Computed values

- potassium thiogallate [C2/c]: HSE06 volume per atom 25.3 Å^3/atom
- RbTi$_{2}$N$_{3}$ [P-3m1]: r²SCAN mass density 5.02 g/cm3, atomisation energy per atom 5.41 eV per atom
- CaMg$_{2}$Zr$_{3}$N$_{6}$ [R3m]: r²SCAN K$_{0}$ 171 GPa
- Zr$_{5}$Ag$_{2}$H$_{8}$ [I4/mmm], (103) surface plane: PBEsol surface energy σ 1.65 J/m2
- NaY11Zr3TcO24 [P1]: r2SCANh calculated bandgap energy 2.81 eV
- Pb$_{13}$Bi$_{10}$Te$_{15}$ [R3m]: r2SCAN+rVV10 volume per atom 34.3 Å^3/atom
- Ba$_{2}$ZnNiO$_{5}$ [Pmc2$_{1}$]: r2SCAN+U K$_{0}$ 88 GPa
- BaSc$_{4}$GeN$_{3}$ [Cmcm]: r²SCAN mass density 4.60 g/cm3, formation energy with respect to competing phases 63 meV atom⁻¹, atomisation energy per atom 5.68 eV per atom, DOS at E$_{F}$ 0.17 per eV per atom
- LiDyO$_{2}$ [P2$_{1}$/c]: a fit to the RPA's screening (on r2SCAN's bands) inverse screening length μ 1.33 Å⁻¹
- Ca$_{3}$Ho$_{3}$MnBi$_{2}$ [P-62m]: r²SCAN mass density 6.59 g/cm3, formation energy with respect to competing phases 89 meV atom⁻¹, DOS at E$_{F}$ 0.51 per eV per atom
- Cs2Ba2SrO4 [C2/m]: r2SCAN+rVV10 shear modulus μ 13 GPa, Young's modulus E 34 GPa
- Hg3Te2Cl2 [I213]: a learned potential, on slabs that it relaxed and DFT didn't ⟨γ⟩_Wulff (MLIP-relaxed slabs, not DFT-relaxed) 0.35 J/m2, percentage area of the dominant form in the equilibrium habit, from slabs optimised with a machine-learned interatomic potential and not DFT 84 %, equilibrium crystal shape (ECS) flatness (slabs relaxed by ML potential, not DFT) 1, elongation of the Wulff polyhedron based on surface slabs relaxed by a machine-learned force field instead of DFT 1, equilibrium morphology sphericity (slabs optimised by ML potential, not by DFT) 0.93
- Y2In12Sn10PTe23 [Imm2]: r2SCAN+rVV10 volume per atom 30.5 Å^3/atom
- Cu$_{16}$Al$_{16}$Si$_{4}$O$_{41}$ [P1]: r2SCAN+U+rVV10 interlayer sliding barrier 1.22 meV/Å^2, interlayer sliding barrier (at the harder gap if there are two) 1.22 meV/Å^2
- hafnium(IV) nitride [P6$_{3}$/m]: r²SCAN net magnetic moment μ 0.00 Bohr magnetons per atom
- Cu$_{2}$TaPdTe$_{4}$ [P-42m]: r²SCAN volume per atom 27.1 Å^3/atom
- K$_{3}$NaO [Pm-3m], (210) surface plane: r²SCAN surface energy σ 0.01 J/m2
- HfTe [P-6m2]: r²SCAN calculated bandgap energy 0.00 eV
- Ga33O47 [Pm], face: (2 1 0): r2SCAN, with faces that a learned potential relaxed and DFT didn't 5 nm particle formation energy from slabs optimized with a machine learning potential rather than DFT -1.916 eV per atom
- Pt$_{2}$GaSi [Pmn2$_{1}$]: r²SCAN shear modulus μ 70 GPa, Young's modulus E 185 GPa
- Ta31Sb4Se5 [P4]: r²SCAN volume per atom 18.9 Å^3/atom
- ScNb$_{4}$Se$_{8}$ [P6$_{3}$/mmc]: r2SCAN+rVV10 volume per atom 21.6 Å^3/atom
- Na$_{4}$IrPt$_{6}$Ga$_{6}$ [Im-3m], (111) surface plane: r²SCAN surface energy σ 0.92 J/m2
- Ac$_{2}$O$_{2}$Te [P-3m1]: r²SCAN ΔE$_{f}$ -3.17 eV per atom
- Ta8SbS [P4mm]: a learned potential, on a structure that the potential relaxed and DFT didn't volume of the MLFF-optimized structure without DFT optimization 18.13 Å^3/atom, MLIP formation energy (MLIP-relaxed structure, no DFT relaxation) -0.255 eV per atom, MLIP energy above competing phases (MLIP-relaxed structure, no DFT relaxation) 64 meV atom⁻¹
- ZnGeN2 [Pca21], (110) surface: r²SCAN surface energy σ 1.84 J/m2
- Au$_{2}$HfIn [Fm-3m]: r²SCAN ΔE$_{f}$ -0.44 eV per atom
- yttrium orthoaluminate [C2/c], (001) surface plane: band alignment (HSE06, as a correction to r2SCAN) conduction-band discontinuity ΔE$_{C}$ with respect to GaAs (HSE06 hybrid functional) 3.16 eV, hole barrier height Φ$_{h}$ from GaAs (HSE06) 2.55 eV, HSE06 barrier min(Φ$_{e}$, Φ$_{h}$) for injection from GaAs at the most stable surface 2.55 eV
- La$_{12}$CoNi$_{9}$Ir$_{2}$Al$_{12}$ [Pm]: r2SCAN+rVV10 shear modulus μ 32 GPa, Young's modulus E 86 GPa
- Ac$_{2}$GaN$_{3}$ [C2/c], (101) surface plane: r²SCAN surface energy σ 1.03 J/m2
- Sr$_{2}$Cu$_{2}$Al [Immm]: r²SCAN K$_{0}$ 36 GPa
- KLaMgTeO$_{6}$ [P2$_{1}$/m]: HSEsol calculated bandgap energy 4.75 eV